1. amorphous In-Ga oxide (In:Ga = 2:1), Ga atom (bonded to 4 O; 3.17 Å from the defect) at interstitial H (charge -1; as H on metal; nearest metals Ga at 1.6 Å, In at 2.5 Å, In at 2.8 Å, In at 3.0 Å and Ga at 3.2 Å): DFT-r2SCAN (remark: not checked against measurements; a learned potential made the glass; usually not the lowest form at this charge; without the cell's charged background, about 0.2 eV higher per unit of positive charge; with the core hole its sign may differ) initial-state Ga 1s binding-energy shift (relative to its element's mean in the defect-free film) 0.02 eV, initial-state Ga 1s binding-energy shift (relative to the same atom without the defect) -0.30 eV
2. Pca2_1 HfO₂ (111) slab in vacuum (6 cation layers), polar axis along c, 1×2 supercell (90 Å²) with 2 OH⁻ adsorbed on the positive surface and 2 H⁺ on the negative surface, 2 Al substituting for Hf and 1 oxygen vacancy, dopants in the outermost cation layer of the positive polar surface: one-shot HSE06 on r²SCAN+rVV10 orbitals and geometries (remark: not checked against measurements; includes a lasting rearrangement of the host; sensitive to the arrangement of H; the k-mesh can miss a band edge) ionisation energy (polarization's positive face) 7.52 eV, ionisation energy (polarization's negative face) 6.95 eV, electron affinity (polarization's positive face) 1.80 eV, electron affinity (polarization's negative face) 1.23 eV, calculated band gap (counting any surface states) 5.72 eV
3. hexagonal La2O3 in P-3m1, Cu on La's site, charge +2, spin 1, about C1 symmetry, nucleus: La with 7 O at 2.29 to 2.69 Å, 2.67 Å from the atom with the most spin: DFT-HSE06 (remark: a lower, rearranged state exists; the isotropic part lacks core polarization) isotropic ¹³⁹La hyperfine coupling a -3.98 MHz, axial ¹³⁹La hyperfine coupling b (A∥ = a + 2b) 16.0 MHz
4. the reaction Ru(dmpd)2* → Ru(dmpd)* + dmpd* on Ru(10-15) precovered with 5.9 CO per nm², 1.69 nm² cell, dmpd: 2,4-dimethylpentadienyl: optB88-vdW//rev-vdW-DF2 (remark: the same calculation in rev-vdW-DF2 missed its lab check on clean surfaces' barriers; a lower path may have been missed; DFT didn't follow the whole path) activation barrier from the adsorbed reactant 0.01 eV
5. fifth intermediate in the aqueous cleavage of the Si-N bond of Si(OSiH3)2(NH2)-NHSiH3 (a cluster model of silicon oxynitride) by HF with H3PO4, 3 further explicit waters, etchant at 1 mol/L, its parts already together, associative path; at this point: adduct: ωB97M-V/SMD//B3LYP-D4 Si-N Wiberg bond order (bond to the leaving group) 0.47, intrinsic atomic orbital charge on the central Si 1.82 e, intrinsic atomic orbital charge on the leaving N -0.92 e, Si-F Wiberg bond order (new bond) 0.51
6. α-cristobalite SiO2(101) with 4.9 single silanols per nm², band of the O-H stretch of OH bonded to Hf (the 2nd highest in wavenumber of 3 such; one mode per cell) at the reacting site before the step Hf-O-H* + Zr(NMe2)4 → Hf-O-Zr(NMe2)3* + HNMe2 (earlier: HfCl4 binds at O-H and loses Cl as HCl, then H2O replaces the grafted group's Cl with OH, releasing HCl (three times)), 1.6 nm² cell: DFT-PBEsol (remark: such values missed their lab check in r2SCAN+rVV10) harmonic wavenumber 3752 cm-1
7. anatase TiO₂ supercell of 16 formula units with 1 Sc and 1 P substituting for Ti, most stable of the configurations tested, unstressed, P1 space group, axes in the ideal anatase setting with a ≤ b: DFT-PBEsol (remark: the same calculation in PBEsol on the r2SCAN+rVV10 structure missed its lab check) optical permittivity along a 6.56, optical permittivity along b 6.07, optical permittivity along c 5.68
8. non-crystalline SnO₂, reaction Sn-O + HCl → Sn-Cl + H-O of one molecule with one Sn-O bond, a single 1.97 Å bond, picked for its low product energy, between the attacked Sn (bound to 5 O) and the leaving O (bound to 2 Sn, bond angle 142°): r²SCAN on r²SCAN+rVV10 geometries (remark: the same calculation in r2SCAN+rVV10 missed its lab check on reaction energies; a learned potential made the glass; other bonds change too; the search is unsure in glasses with a metal; the molecule falls apart with no barrier; the attacked bond doesn't fully break) reaction energy (from the free gas and the empty glass, negative if favourable) -0.12 eV
9. 4H-silicon carbide, Ti–O defect pair (Ti_{Si}–Oᵢ), 4H polytype, charge +1, spin 1/2, on the quasi-cubic site of Si, about Cs symmetry, nucleus: Si with 4 C at 1.87 to 1.91 Å, 4.75 Å from the atom with the most spin: DD-PBE0 on HSE06 geometries net spin on the atom (in its Voronoi cell) 0.015 electrons
10. gallium(III) nitride, Au interstitial defect (Auᵢ), charge 0, spin 1/2, about C1 symmetry, nucleus: N with 3 Ga at 1.92 to 1.95 Å and 1 Au at 2.04 Å, 2.7 Å from the atom with the most spin: r²SCAN on HSE06 geometries (remark: in a test radical the isotropic part was over 25% off the all-electron value) isotropic ¹⁴N hyperfine coupling a 34.2 MHz, axial ¹⁴N hyperfine coupling b (A∥ = a + 2b) 5.91 MHz
11. MFM capacitor at V = 0 (film: Pca21 Hf₀.₅Zr₀.₅O₂ (001), both electrodes: Nb (110)), monodomain ferroelectric 8 cation layers thick, bcc Nb strained to be commensurate with it, ordered cation sublattice, sharp interfaces, zero of polarization at cubic fluorite: TASK on r²SCAN+rVV10 geometries (remark: the same calculation in r2SCAN+rVV10 missed its lab check; includes any change in the interface's bonding) change in the electron barrier on polarization switching (pointing away from the electrode minus toward it) 0.10 eV
12. gaseous MnMe(CO)3, name: tricarbonyl(methyl)manganese: G0W0@ωB97X-D3(BJ)//ωB97X-D3(BJ) (remark: not checked against measurements; a ground state's spin is unsure) binding energy of occupied level 1 (counted from the highest, with levels of like energy grouped) 8.4 eV, binding energy of occupied level 2 (counted from the highest, with levels of like energy grouped) 8.6 eV, binding energy of occupied level 3 (counted from the highest, with levels of like energy grouped) 8.9 eV, binding energy of occupied level 4 (counted from the highest, with levels of like energy grouped) 9.6 eV, binding energy of occupied level 5 (counted from the highest, with levels of like energy grouped) 13.7 eV, binding energy of occupied level 6 (counted from the highest, with levels of like energy grouped) 14.7 eV
13. amorphous Ga₂O₃ (a-Ga₂O₃), O atom (bonded to 3 Ga; 2.55 Å from the defect) at an O vacancy holding one H (charge -1; as H on metal; the missing O was bonded to 3 Ga; nearest metals Ga at 1.6 Å, Ga at 1.9 Å, Ga at 2.1 Å, Ga at 3.2 Å and Ga at 3.4 Å): DFT-r2SCAN (remark: such values missed their lab check; a learned potential made the glass; metals trap two of the electrons) quadrupole coupling C_Q of ¹⁷O 5.99 MHz, field-gradient asymmetry η 0.47
14. copper iodide in No. 216, under uniaxial tension along [111], all other stress components relaxed: DFT-r2SCAN stiffness of the softest long-wavelength acoustic wave (at 13.8% tensile strain) 5.6 GPa
15. scission of surface-bound O₂ to 2 surface-bound O atoms on the Hf/N termination of HfN(100): r²SCAN+rVV10//rev-vdW-DF2 (remark: not checked against measurements) reaction energy (each species adsorbed separately) -3.36 eV
16. amorphous In-Zn-O with In:Zn = 2:1, Zn atom (bonded to 4 O; 2.76 Å from the defect) at interstitial H (charge +1; as a hydroxyl; nearest metals Zn at 2.4 Å, In at 2.6 Å, Zn at 2.8 Å, In at 2.9 Å and In at 2.9 Å): DFT-r2SCAN (remark: such values missed their lab check; a learned potential made the glass; the sign means little, as η is near 1) quadrupole coupling C_Q of ⁶⁷Zn -14.5 MHz, field-gradient asymmetry η 0.94
17. BMe3 adsorbed on bare monoclinic ZrO2(-111), non-dissociative adsorption, θ = 0.75 nm⁻²: r²SCAN+rVV10 deformation energy of the surface 0.25 eV, deformation energy of the adsorbate 1.13 eV, interaction energy of the deformed adsorbate and surface -2.77 eV, nonlocal dispersion term of the adsorption energy -0.46 eV
18. corundum (aluminum oxide), Al-site Co (CoAl), N↑ − N↓ equivalent to 1 μB at q = +1 and 0 μB at q = 0: HISS (remark: such values missed their lab check) relaxation energy (charge +1, from the geometry of charge 0) 0.94 eV, Huang Rhys factor (charge +1, from the geometry of charge 0) 10, effective phonon energy (charge +1, along the +1/0 configuration coordinate) 83 meV, relaxation energy (charge 0, from the geometry of charge +1) 0.98 eV, Huang Rhys factor (charge 0, from the geometry of charge +1) 11, effective phonon energy (charge 0, along the +1/0 configuration coordinate) 86 meV
19. amorphous In-Ga-O with In:Ga = 1:2, Ga atom (bonded to 5 O; 3.76 Å from the defect) at an O vacancy with one H 3.6 Å away (charge -1; as H on metal; the missing O was bonded to 1 In and 2 Ga; the metals nearest to the vacant site are In at 1.5 Å, Ga at 1.7 Å, In at 2.5 Å, Ga at 3.0 Å and Ga at 3.3 Å): DFT-r2SCAN (remark: such values missed their lab check; a learned potential made the glass; metals trap two of the electrons, and in HSE06 such forms are almost never as stable as charge +1; the sign means little, as η is near 1) quadrupole coupling C_Q of ⁷¹Ga -12.1 MHz, field-gradient asymmetry η 0.94
20. clean RuAl(110), C atom (in C12H13Ru; bonded to H and 2 C, and to 2 Ru of the surface) of reacted (benzene)(1,3-cyclohexadiene)ruthenium (split into C12H13Ru (on Al and Ru) and H (on Ru)), coverage 1.00 × 10¹⁴ cm⁻²: RPBE ΔSCF on r²SCAN+rVV10 geometries (remark: not checked against measurements; other products may be lower) core-level C 1s binding-energy shift (relative to C bonded to H, 2 C and Ru in gaseous Ru(C6H6)(chd), a mean over 6 such atoms, after adding the adsorbate-free surface's work function) -0.92 eV
21. clean (2×2) adatom-reconstructed Si(111) surface, with rest atoms, after uptake of 15.6 Cl atoms/nm², removal of one surface atom as SiCl2(g), surface area of 1.53 nm² per cell: RPBE//r²SCAN+rVV10 (remark: not checked against measurements; a rebuilt layer, which a real surface needn't reach; an upper bound) removal energy (at the easiest site found, with any ligands taken from the surface) 0.63 eV
22. a-InGaZnO (In:Ga:Zn = 4:1:1), O atom (bonded to 2 In, 1 Ga and 1 Zn at 1.88 to 2.20 Å), no defects, quench #7: r²SCAN with semicore states (remark: such values missed their lab check; a learned potential made the glass) quadrupole coupling C_Q of ¹⁷O -1.91 MHz
23. amorphous Ga-Zn-O with Ga:Zn = 5:1, O atom (of a hydroxyl; neighbours Ga at 1.88 Å (which has 4 O), Ga at 1.91 Å (5 O); H at 0.997 Å; 1.0 Å from the defect) at interstitial H (charge +1; as a hydroxyl; nearest metals Ga at 2.5 Å, Ga at 2.6 Å, Ga at 2.6 Å, Ga at 2.7 Å and Ga at 3.3 Å): DFT-r2SCAN (remark: such values missed their lab check; a learned potential made the glass; includes a lasting rearrangement of the glass) quadrupole coupling C_Q of ¹⁷O 6.52 MHz, field-gradient asymmetry η 0.49
24. a-InGaZnO (In:Ga:Zn = 1:3:6), O atom (neighbours Zn at 1.96 Å (which has 3 O), Zn at 2.05 Å (4 O), In at 2.19 Å (5 O), In at 2.26 Å (5 O); 2.94 Å from the defect) at an O vacancy holding one H (charge 0; as H on metal; the missing O was bonded to 1 Ga and 3 Zn; nearest metals Zn at 1.5 Å, Zn at 1.9 Å, Zn at 2.3 Å, Ga at 2.5 Å and In at 3.6 Å): HSE06 on r²SCAN geometries (remark: not checked against measurements; a learned potential made the glass; it may ionize in a larger cell; this form is never the stable one in HSE06) isotropic ¹⁷O hyperfine coupling -45.4 MHz, principal ¹⁷O hyperfine value (smallest in size) -37.4 MHz, principal ¹⁷O hyperfine value (middle in size) -37.8 MHz, principal ¹⁷O hyperfine value (largest in size) -61.0 MHz